Simulation summary

| formula | space group | system | theory | result |
|---|---|---|---|---|
| NbSiAs | P4/nmm | (101) surface, ending in As over Si | r²SCAN | outer atoms move out from slab middle (As) -0.12 Å |
| PrOBr | P4/nmm | Mg on Pr's site | r²SCAN+rVV10 with HSE06 band edges | emission width at 300 K (electron capture at charge 0) 0.63 eV |
| CaV$_2$O$_4$ (110) surface | C222$_1$ | outermost layer O, subsurface 2 V | r²SCAN+U | moment within spheres of topmost atoms (V) 1.39 μB |
| Zn2SeS | P3m1 | interstitial S | r²SCAN with HSE06 band edges | unpaired electrons (charge +1) 1; unpaired electrons (charge 0) 0.00; unpaired electrons (charge -2) 0.00 |
| sulvanite Cu$_3$NbTe$_4$ (110) surface | - | outermost layer a half layer of Cu$_2$Te$_2$, subsurface CuNbTe$_2$, from the bulk band edges | HSE | electron affinity 3.36 eV |
| Sc3Cu2Al | P4/mmm | neutral Cu vacancy, Cu-rich | r²SCAN | unrelaxed formation energy 1.23 eV; change of net moment 0.0 μB |
| C$_7$H$_7$LaN$_2$O$_8$ (11-2) surface | P-1 | outermost layer H (out of H$_2$O$_2$), subsurface HO (out of H$_2$O), H (out of H$_2$O), H, HO$_2$ (out of H$_2$O$_2$) and H, from the bulk band edges | HSE | ionization potential 7.57 eV |
| Sr2CrN3 | P-1 | N vacancy, site 2i at 0.4 0.84 0.91, in the growth that favours it most | r²SCAN with HSE06 band edges | formation energy with Fermi level in mid gap 0.61 eV |